We ran HISS on S_O near the a-HfO2/monolayer MoS2 interface (interface 2, depth 1.4 Å into a-HfO2, 3 hafnium neighbors) (remark: one site in one model; shallow levels aren't counted; includes a wider rearrangement of the stack; a more oxidized form may be more stable; its depth differs with its charge) and found that its thermodynamically stable charge state for a Fermi energy at the VBM of single-layer MoS2 is 6 e and its ground-state defect charge q with ε_F at the monolayer MoS2 conduction-band minimum is 0.00 e.